DFT results

Crystal & Space group & Theory & Result \\
\hline
lanthanum yttrium aluminum oxide La3Y5Al8O24 & #6 & r2SCAN & magnetic moment 0.0 μB per atom \\
tantalum tungsten carbide Ta4WC5 & #87 & r2SCAN & volume 11 Å³ per atom \\